First-principles data

AgTePSe (#160) by PBEsol+D3(BJ) → calculated smallest direct gap 0.177 eV
NaCd₂GaO₄ (#121) by HSE → calculated smallest direct gap 2.485 eV, hole effective mass m_h* harmonically averaged over directions 0.872 m_0
C₅RuSe₅ (#15), P = 8 GPa by r2SCAN+rVV10 → calculated smallest direct gap 0.757 eV
RbTaCl6 (C2/m) by HSE → calculated smallest direct gap 4.087 eV, hole effective mass m_h* harmonically averaged over directions 2.084 m_0
Sc3InSe3S3 (R3) by mBJ → calculated smallest direct gap 2.226 eV
Sr₂Zr₃O₈ (#12), P = 4 GPa by RS-DDH → calculated smallest direct gap 6.739 eV
C₁₁H₇N (#4), +2.25% (001) biaxial strain, out-of-plane dimension fixed by r2SCAN+D3(BJ) → calculated smallest direct gap 2.888 eV
MgCdPb₂O₄ (#25), using the MgCdSn₂O₄ cell parameters by HSE06+D3 → calculated smallest direct gap 1.811 eV, median energy of optical transitions 5.589 eV
BiF₃ (#194), P = 7.5 GPa by PBEsol+D3(BJ) → calculated smallest direct gap 5.444 eV
ScOF (#59) by vdW-DF-cx → calculated smallest direct gap 4.618 eV
GaBN₂ (#115), ε = +2% along [110], all other strain components zero by B1WC → calculated smallest direct gap 4.687 eV
Cs2TlCl5 (I4mm), +1.5% uniaxial strain along [110], other dimensions held by r2SCAN0 → calculated smallest direct gap 4.644 eV, total energy per atom referenced to zero strain 0.159 meV/atom, σ (uniaxial, tension positive) 0.225 GPa
FeC₆Ge₂N₆ (#147), using the FeC₆Sn₂N₆ cell parameters by HSE → calculated smallest direct gap 5.302 eV
LiBa4Nb3O12 (Im-3m) by r²SCAN → calculated smallest direct gap 3.055 eV
chalcopyrite MgGeAs₂, biaxially strained by +2.4% in the (100) plane by HSE → calculated smallest direct gap 1.392 eV, hole effective mass m_h* harmonically averaged over directions 0.201 m_0, total energy per atom referenced to zero strain 7.237 meV/atom, mean biaxial stress (tension positive) 1.949 GPa
Ba4AsTe2I (I4/mmm) by mBEEF → calculated smallest direct gap 1.428 eV